The reaction N-H* + AlCl3 → N-AlCl2* + HCl on amorphous Si3N4, surface groups: 4.3 NH2/nm² + 4.3 NH/nm² (lateral cell area: 1.16 nm²) was studied in optB88-vdW//r²SCAN+rVV10 (remark: not checked against measurements; its edge-sharing tetrahedra may be unusually reactive; one patch of a glass that a learned potential made; the slab has a lower form), where its overall reaction energy, separated reactants to separated products equals -0.98 eV. Interstitial Mn in monoclinic HfO2 (P21/c) was studied in HSE06 (remark: a lower state may be missing; a charge may not be stable; the carriers may be the host's own; this method missed its lab check), where its most positive stable charge equals 4 e. Within r2SCAN, a Ga atom (bonded to 4 O; 3.96 Å from the defect) at interstitial H (charge -1; as a hydroxyl; nearest metals Ga at 2.5 Å, In at 2.6 Å, Zn at 2.8 Å, In at 3.0 Å and In at 3.1 Å) in amorphous InGaZnO4 of low density (5.24 g/cm³) (remark: such values missed their lab check; a learned potential made the glass; metals trap two of the electrons, and in HSE06 such forms are almost never as stable as charge +1) is found to have a ⁷¹Ga C_Q of -14.2 MHz and an EFG asymmetry parameter η of 0.46. Within HSE06, the N_O–N_O pair in sapphire (alumina) (charge +2, spin 1, about C1 symmetry, nucleus: Al with 5 O at 1.79 to 1.98 Å and 1 N at 2.25 Å, 2.25 Å from the atom with the most spin) (remark: the isotropic part lacks core polarization) is found to have a smallest-magnitude principal value of the ²⁷Al hyperfine tensor of 5.42 MHz, a ²⁷Al principal hyperfine constant A_ii (middle in magnitude) of 5.68 MHz and a largest-magnitude principal value of the ²⁷Al hyperfine tensor of 13.3 MHz. dissociative electron ionisation of isolated Ru(CO)(N2) (products: Ru(CO), N2⁺, 2 e⁻) was studied in PBE0-D3(BJ)//ωB97X-D3(BJ) (remark: not checked against measurements), where its E_th (thermochemical, 0 K) equals 16.69 eV. Within r²SCAN+rVV10, polar orthorhombic ZrO2 with Ge substituting for 6.25% of the cations (uniform cation-plane-crossing switching path through Pbcm (oxygen crosses), (001) film, ε_biax = -3%, one quasirandom Zr30Ge2O64 cell) (remark: not checked against measurements) is found to have an energy barrier to polarisation reversal, ΔE_b of 98.7 meV per formula unit, an energy of the switched state referenced to the as-built state, dopants staying on the same sites of 0.3 meV per formula unit and a P_s along c (ΔP/2) of 72.3 μC/cm². Within RPBE, the Σ5 (310)[001] symmetric tilt grain boundary in L12 Al3Sc (remark: not checked against measurements) is found to have a separation energy of 1.97 J m-2. Within r²SCAN+rVV10, the etch step (*Si)2(*SiH)SiBr + HF(g) → (*Si)2SiBrF + *SiH2 (HF breaking the Si-Si dimer bond) on H/Si(100)-(2×1) with H-Si-Si-H dimers (periodic slab with a lateral area of 1.18 nm²) (remark: this method missed its lab check on barriers) is found to have an intrinsic activation barrier (referenced to the adsorbed reactants) of 1.73 eV, a TS energy relative to isolated reactants of 1.38 eV and a reverse barrier of 2.59 eV. layered hexagonal (held flat) Ga0.75Sc0.25N with compensating vacancies on 4.17% of the cation sites and compensating vacancies on 4.17% of the N sites (fully relaxed, single Ga34Sc12N46 SQS) was studied in LDA (remark: not checked against measurements), where its energy difference from the wurtzite phase, E − E_wurtzite equals 259.4 meV per formula unit. Within HSE06 on r²SCAN+rVV10 geometries, polar orthorhombic (Pca21) ZrO2 with Ge on 3.12% of the cation sites and uncompensated vacancies on 3.12% of the O sites (stress-free, one quasi-random Zr31GeO62 cell, uniform polarization reversal with the polar and spacer layers swapping roles) is found to have a computed band gap E_g (at the transition state) of 2.3 eV. Within transition-state theory on optB88-vdW//r²SCAN+rVV10, the reaction SiH3(nBu) → SiH2(nBu)* + H* (SiH3(nBu) = butylsilane) on bare Ru(0001) (1.01 nm² cell, gas at 10 Pa) (remark: r2SCAN+rVV10 missed its lab check on sticking probabilities; an upper limit; no saddle was found; other bonds change too) is found to have a log10(net TOF / s⁻¹) at 150 °C, without competing reactions of 4.4, a log10(net TOF / s⁻¹) at 250 °C, without competing reactions of 4.4, a log10(net TOF / s⁻¹) at 350 °C, without competing reactions of 4.4 and a log10(net TOF / s⁻¹) at 450 °C, without competing reactions of 4.3. the reaction C2* → 2 C* on Si-terminated hexagonal MoSi2(10-11) was studied in rev-vdW-DF2 (remark: this method missed its lab check; the surface itself rearranges; a lower path, on which other bonds change too, may exist), where its activation barrier relative to the adsorbed reactant equals 2.15 eV. heavily Ta-doped In2O3 (Ia-3) with 3.12% substitution on the In sublattice (9.5×10²⁰ cm⁻³) (periodic array of neutral dopants, site beside 6 O, at the undoped r2SCAN lattice, a competing form, moved to the site beside 6 O, site symmetry -3) was studied in r2SCAN (remark: not checked against measurements), where its energy relative to the preferred form with site symmetry 2 equals 0.23 eV, its average first-shell distance around tantalum equals 2.009 angstrom and its displacement of the Ta atom from its ideal lattice site equals 0.00 angstrom. HfI4 on am-SiO2 with a surface OH concentration of 4.1×10¹⁴ cm⁻² (associative (non-dissociative) adsorption at 0.69 nm⁻²) was studied in ωB97M-V//r²SCAN+rVV10 (remark: the same calculation in r2SCAN+rVV10 missed its lab check; one small patch, and a learned potential made the glass; the surface is metastable, as it has a lower form), where its ΔE_ads (negative means binding) equals -1.52 eV. the gas-phase dissociative ionization e⁻ + Si(iBu)Cl2 → Si(iBu)Cl⁺ + Cl + 2 e⁻ was studied in CCSD(T)//ωB97X-D3(BJ) (remark: not checked against measurements), where its E_th (thermochemical, 0 K) equals 11.53 eV. Within RPBE//rev-vdW-DF2, the CH3OH* fragmentation step giving CH3* + OH* on an Mo(321) slab is found to have an activation barrier relative to the adsorbed reactant of 0.74 eV and a transition-state energy referenced to the vapour-phase reactant of 0.29 eV. Within PBEsol (partly with r²SCAN force constants) + T-matrix and Boltzmann transport, the Se_O defect in rocksalt magnesium oxide (electrically neutral) (remark: the same calculation in r2SCAN missed its lab check) is found to have a κ_lat(300 K) at a defect concentration of 1×10¹⁷ cm⁻³ of 54.2 W m⁻¹ K⁻¹, a lattice thermal conductivity at 300 K for a defect concentration of 1 × 10¹⁸ cm⁻³ of 53.8 W m⁻¹ K⁻¹, a lattice thermal conductivity at 300 K for a defect concentration of 1 × 10¹⁹ cm⁻³ of 50.7 W m⁻¹ K⁻¹, a phonon thermal conductivity at 300 K and a defect density of 1 × 10²⁰ cm⁻³ of 37.0 W m⁻¹ K⁻¹ and a lattice thermal conductivity at 300 K for a defect concentration of 1 × 10²¹ cm⁻³ of 17.4 W m⁻¹ K⁻¹. The H-N interstitial pair in tantalum (Im-3m) (supercell of 108 sites, pair distance 3.74 Å, 1 shared host neighbour, H with 4 and N with 6 neighbouring Ta) was studied in PBEsol on rescaled r²SCAN geometries (remark: not checked against measurements), where its pair binding energy (positive when binding is favorable) equals 0.032 eV. Within B2GP-PLYP-D3(BJ)//ωB97X-D3(BJ), the gas-phase dissociative ionization e⁻ + Zr(NMe2)4 → Zr(NMe2)3 + NMe2⁺ + 2 e⁻ (remark: not checked against measurements; a ground state's spin is unsure; the ion is taken intact, though it has a lower isomer) is found to have an E_th (thermochemical, 0 K) of 12.68 eV. Within ωB97M-V/SMD//B3LYP-D4, Ge–H bond cleavage by F⁻ in the germanium cluster model Ge(GeH3)2(OH)–H in aqueous solution (3 more waters included explicitly, 1 mol dm⁻³ etchant, proceeds directly with no adduct) (remark: this method missed its lab check; rough, as its top isn't a saddle; ωB97M-V's barriers for Ge and SiGe are far above those from measured etch rates) is found to have a maximum Gibbs energy rise from the reactants or any minimum to a later transition state at 25 °C of 145.5 kJ mol⁻¹, a log10 k (Eyring, per bond, k in s⁻¹, 25 °C, 1 M etchant) of -12.7 and an Eyring log(k_2/M⁻¹ s⁻¹) per bond at 25 °C and infinite dilution of -12.7. Within PBEsol on rescaled r²SCAN geometries, a freestanding nanowire (growth direction [111], diameter 0.81 nm) of iridium (Fm-3m) (24 atoms per unit cell) (remark: functionals differ widely on its moments) is found to have a largest atomic moment, m_max of 0.00 μ_B. The H_i defect in w-aluminum nitride (charge 0, spin 1/2, about C3v symmetry, nucleus: Al with 4 N at 1.88 to 1.90 Å, 3.69 Å from the atom with the most spin, mean of 3 alike) was studied in r²SCAN on HSE06 geometries (remark: this charge is never the stable one; the isotropic part lacks core polarization), where its ²⁷Al Fermi contact coupling A_iso equals 5.78 MHz and its ²⁷Al dipolar hyperfine coupling b (A_∥ = a_iso + 2b) equals 0.62 MHz. Within r2SCAN, an extra Zn atom in amorphous fluorosilicate glass (SiOF) with 7% F (q = +2, ensemble mean over amorphous models, lowest-energy site in each) (remark: this method missed its lab check; the glass is a bond-switching model) is found to have a d_min(Zn–X), X = any neighbouring atom of 1.96 angstrom. A Mn atom occupying an Y lattice site in bixbyite yttrium oxide (in its lowest form at each charge) was studied in DD-r²SCAN (remark: the supercell may bias an open shell's anisotropy; not checked against measurements), where its sensitivity of the defect formation energy to biaxial tensile strain in the (001) plane, charge state -1, electron chemical potential at the VBM equals 28 meV/%, its strain sensitivity of the defect formation energy under [110] uniaxial tensile stress, signed minimum over orientations (q = -1, Fermi level at VBM) equals -2 meV/% and its max ∂E_form/∂ε for [110] uniaxial stress, tension positive, maximum taken over orientations, charge state q = -1, ε_F = VBM equals 24 meV/%.